{"compound": "Al5P2Sb3", "space_group": "I-4m2", "system": "neutral Cu interstitial, 50-atom cell, from the pure elements", "method": "HSE06", "remark": "doubtful: it includes the strain energy of another functional's geometry", "E_form [eV]": 1.63}
{"compound": "monoclinic In2Ga3AsSb4", "space_group": "Cm, #8", "system": "neutral Ga_In center (next to 3 As and 1 Sb), 30-atom supercell, elemental reference states", "method": "optPBE-vdW", "remark": "doubtful: it includes the strain energy of another functional's geometry", "E_form [eV]": -0.21}
{"compound": "orthorhombic Ga2Al3P3Sb2", "space_group": "Imm2, #44", "system": "neutral V_Sb center, 30-atom supercell, elemental reference states", "method": "r2SCAN", "E_form [eV]": 3.21}
{"compound": "monoclinic SrAg4In8", "space_group": "C2/m, #12", "system": "neutral In_i center, 26-atom supercell, elemental reference states", "method": "PBEsol", "E_form [eV]": 2.01}
{"compound": "ScNi6P4", "space_group": "P-6m2", "system": "neutral Ni-on-P antisite (9-fold site), 33-atom cell, from the pure elements", "method": "PBEsol", "E_form [eV]": 2.49}
{"compound": "rhombohedral NaHgF3", "space_group": "R3c, #161", "system": "neutral V_Na center, 40-atom supercell, elemental reference states", "method": "HSE06", "remark": "doubtful: it includes the strain energy of another functional's geometry", "E_form [eV]": 6.61}
{"compound": "trigonal BaOsTeO6", "space_group": "P312, #149", "system": "neutral Ba_i center, 27-atom supercell, elemental reference states", "method": "rSCAN", "remark": "doubtful: it includes the strain energy of another functional's geometry", "E_form [eV]": -1.80}
{"compound": "ScPS4 (scandium thiophosphate)", "system": "neutral V_S center (site 4 of 4) in a sheet, 36-atom supercell, elemental reference states", "method": "SevenNet-0 (machine-learned potential)", "E_form [eV]": 1.17}
{"compound": "trigonal SnGeSi", "space_group": "P-3m1, #164", "system": "neutral Si_Sn center, 24-atom supercell, elemental reference states", "method": "PET-OMat-S (machine-learned potential)", "E_form [eV]": -0.15}
{"compound": "orthorhombic ordered Hf0.5Zr1.5N", "space_group": "Cmmm, #65", "system": "neutral H_i center, 24-atom supercell, elemental reference states", "method": "r2SCAN", "E_form [eV]": -0.60}
{"compound": "tetragonal Ag6ZnGa", "space_group": "P4/mmm, #123", "system": "neutral V_Zn center, 32-atom supercell, elemental reference states", "method": "PBEsol", "E_form [eV]": 0.95}
{"compound": "triclinic InAl5P2Sb4", "space_group": "P1, #1", "system": "neutral V_P center (next to 3 Al and 1 In), 36-atom supercell, elemental reference states", "method": "MACE-MPA-0 (machine-learned potential)", "E_form [eV]": 2.22}
{"compound": "rhombohedral Be2Zn3S3Se2", "space_group": "R3m, #160", "system": "neutral V_Be center (next to 3 S and 1 Se), 40-atom supercell, elemental reference states", "method": "PBEsol", "E_form [eV]": 3.72}
{"compound": "cubic ordered Sr0.5Ca0.5Ga2", "space_group": "F-43m, #216", "system": "neutral Sr_Ca center, 48-atom supercell, elemental reference states", "method": "r2SCAN", "E_form [eV]": 0.08}
{"compound": "tetragonal LaZn2GaGe", "space_group": "P4/nmm, #129", "system": "neutral V_Ga center, 40-atom supercell, elemental reference states", "method": "r2SCAN", "E_form [eV]": 1.31}
{"compound": "CuAl5", "space_group": "P-6m2", "system": "neutral Al vacancy (site 3 of 3), 24-atom cell, Cu-rich", "method": "GAM", "E_form [eV]": 1.98}
{"compound": "hexagonal ordered Sn0.5Ge0.25Si0.25", "space_group": "P63mc, #186", "system": "neutral Ge_Si center, 32-atom supercell, elemental reference states", "method": "r2SCAN", "E_form [eV]": -0.26}
{"compound": "trigonal Nb3AlC2N2", "space_group": "P3m1, #156", "system": "neutral V_N center (next to 3 Al and 1 Nb), 32-atom supercell, elemental reference states", "method": "HSE06", "remark": "doubtful: it includes the strain energy of another functional's geometry", "E_form [eV]": 3.74}
{"compound": "ScSb", "space_group": "P63/mmc", "system": "neutral Sb interstitial, 32-atom cell, Sb-rich", "method": "PBEsol", "E_form [eV]": 2.09}
{"compound": "orthorhombic Ti4NiAl7", "space_group": "Immm, #71", "system": "neutral V_Ti center (next to 10 Al and 2 Ti), 36-atom supercell, elemental reference states", "method": "r2SCAN", "E_form [eV]": 2.67}
{"compound": "SnGeSi2Se8", "space_group": "C2", "system": "neutral Sn vacancy, 48-atom cell, from the pure elements", "method": "r2SCAN+D3(BJ)-ATM", "E_form [eV]": 3.98}
{"compound": "Mg14InGa", "space_group": "P4/mmm", "system": "neutral N interstitial, 64-atom cell, from the pure elements", "method": "r2SCAN+SOC", "remark": "doubtful: it includes the strain energy of another functional's geometry", "E_form [eV]": -1.54}
{"compound": "Hf3WAl8", "space_group": "Cm", "system": "neutral Hf vacancy (next to 12 Al and 4 Hf), 36-atom cell, from the pure elements", "method": "SOGGA", "remark": "doubtful: it includes the strain energy of another functional's geometry", "E_form [eV]": 3.43}
{"compound": "trigonal In5Ga3TeSe7", "space_group": "P3m1, #156", "system": "neutral V_Se center (site 7 of 7), 48-atom supercell, elemental reference states", "method": "rVV10", "E_form [eV]": 2.69}